We ran DFT (r2SCAN) on TcSiB (Pnma) and found that its volumetric mass density is 6.82 g cm⁻³, its signed distance to the hull of all other phases (positive above) is 75 meV/atom, its crystal binding energy relative to isolated atoms is 6.13 eV per atom and its DOS(EF) is 0.06 per eV per atom.
When Cs2NaPdCl6 (P4/mmm) is calculated with r2SCAN+rVV10, the volumetric mass density is 3.71 g cm⁻³, the signed distance to the hull of all other phases (positive above) is 6 meV/atom and the crystal binding energy relative to isolated atoms is 3.21 eV per atom.
When B2SeS2 (P21/m, monoclinic) is calculated with DFT (r2SCAN), the volumetric mass density is 2.35 g cm⁻³, the signed distance to the hull of all other phases (positive above) is 28 meV/atom and the crystal binding energy relative to isolated atoms is 4.54 eV per atom.
We ran DFT (r2SCAN) on K2CuCdF6 (P4/mmm, tetragonal) and found that its volumetric mass density is 4.11 g cm⁻³, its signed distance to the hull of all other phases (positive above) is 38 meV/atom and its crystal binding energy relative to isolated atoms is 3.70 eV per atom.
We ran DFT (r2SCAN) on MnCoBe2 (Fm-3m, cubic) and found that its volumetric mass density is 5.87 g cm⁻³, its crystal binding energy relative to isolated atoms is 4.11 eV per atom and its DOS(EF) is 0.39 per eV per atom.
When MnCo2Ni (Fm-3m, cubic) is calculated with DFT (r2SCAN), the volumetric mass density is 8.39 g cm⁻³, the crystal binding energy relative to isolated atoms is 4.32 eV per atom and the DOS(EF) is 1.006 per eV per atom.
We ran r2SCAN+rVV10 on CaAlSiH (P3m1) and found that its volumetric mass density is 2.32 g cm⁻³, its signed distance to the hull of all other phases (positive above) is 5 meV/atom and its crystal binding energy relative to isolated atoms is 3.76 eV per atom.
When AgAu (Pmma) is calculated with DFT (r2SCAN), the volumetric mass density is 14.53 g cm⁻³, the signed distance to the hull of all other phases (positive above) is 7 meV/atom, the crystal binding energy relative to isolated atoms is 3.22 eV per atom and the DOS(EF) is 0.25 per eV per atom.